Calculated properties

- ordered ZnIn1.5Al0.5O4 (No. 166): PBEsol (remark: doubtful) hole conductivity effective mass (directional harmonic mean) 1.315 m_0
- SnSSe (No. 12), +1% [010] uniaxial strain, lateral dimensions fixed: r2SCAN+rVV10 (remark: doubtful) hole conductivity effective mass (directional harmonic mean) 0.749 m_0
- NaO3Cl (P21/m): TPSS (remark: doubtful) hole conductivity effective mass (directional harmonic mean) 2.963 m_0
- YScAlN3 (Cm), +2% uniaxial strain along [010]: r2SCAN hole conductivity effective mass (directional harmonic mean) 0.434 m_0, strain-induced change in total energy 3.898 meV per atom, uniaxial stress (tension positive) 5.435 GPa
- ordered W0.5Mo0.5Te2 (No. 164), under biaxial strain of +1% in the (0001) plane: rev-vdW-DF2 hole conductivity effective mass (directional harmonic mean) 1.440 m_0, strain-induced change in total energy 2.271 meV per atom, mean in-plane normal stress in the tension-positive convention 1.470 GPa
- ScInGa2O6 (R3): PBE (remark: doubtful) hole conductivity effective mass (directional harmonic mean) 1.918 m_0
- O3-NaCoO2 (No. 166), pressure: 20 GPa: revPBE hole conductivity effective mass (directional harmonic mean) 3.632 m_0
- Na3SbS3 (No. 161), pressure: 2 GPa: PBEsol hole conductivity effective mass (directional harmonic mean) 0.788 m_0
- orthorhombic HgO, +0.75% shear, axes [001] and [100]: PBE+D3(BJ) hole conductivity effective mass (directional harmonic mean) 1.277 m_0, strain-induced change in total energy 0.024 meV per atom, shearing stress 0.059 GPa
- Al4PAs3 (Pmm2), +1% biaxial strain in the (001) plane: PBEsol hole conductivity effective mass (directional harmonic mean) 0.270 m_0, strain-induced change in total energy 1.480 meV per atom, mean in-plane normal stress in the tension-positive convention 1.083 GPa
- Sr2CP2Cl2 (No. 12), under biaxial strain of -2% in the (001) plane: PBE hole conductivity effective mass (directional harmonic mean) 0.890 m_0, strain-induced change in total energy 2.298 meV per atom, mean in-plane normal stress in the tension-positive convention -0.643 GPa
- SnSi2O6 (No. 21): PBEsol (remark: doubtful) hole conductivity effective mass (directional harmonic mean) 2.023 m_0
- Pb2ZrTiO6 (P4mm), +1% biaxial strain in the (001) plane: LDA hole conductivity effective mass (directional harmonic mean) 0.507 m_0, strain-induced change in total energy 1.626 meV per atom, mean in-plane normal stress in the tension-positive convention 2.183 GPa
- PbZnSeTe (No. 156): WC hole conductivity effective mass (directional harmonic mean) 0.339 m_0
- ordered GeSe0.5Te0.5, 2D form: rev-vdW-DF2 hole conductivity effective mass (directional harmonic mean) 0.117 m_0
- ordered KTa0.5Nb0.5O3 (No. 160), under biaxial strain of +4.5% in the (0001) plane: PBE (remark: doubtful) hole conductivity effective mass (directional harmonic mean) 1.766 m_0